Simulation summary

At the RPBE level, diffusive transport of copper along the Σ3[1-10](111) symmetric tilt GB in rhodium (fcc) (remark: the same calculation in r2SCAN missed its lab check) shows a migration barrier of the Cu_Rh–V_Rh complex in the [1-10] direction of 1.38 eV and a migration barrier of the Cu_Rh–V_Rh complex in the [11-2] direction of 1.38 eV.